DFT results

- an intermediate of the gas-phase ligand exchange B(CH2CH3)2(CH3) + Zn(C2H5)2 → B(CH2CH3)3 + Zn(C2H5)(CH3), singlet, with both the old and the new bonds: ωB97X-D3(BJ) Mayer bond order (MBO) of the additional C–Zn bond linking the reactants 0.19, sum of Hirshfeld charges on the atoms of the first reactant -0.24 e